Computed values

Formula & Theory & Work of separation per unit area [J m-2] & Smallest cross-interface atomic separation [Å] & Interface dipole potential [eV] \\
\hline
rhombohedral Ga$_{2}$O$_{3}$(01$\bar{1}$2) on top of orthorhombic Ta$_{3}$N$_{5}$(110) & r2SCAN+rVV10 & 1.75 & 1.87 & -0.276 \\
cubic NaCl(100) on top of tetragonal SmSF(001) & r2SCAN+rVV10 & 0.641 & 2.66 & -1.65 \\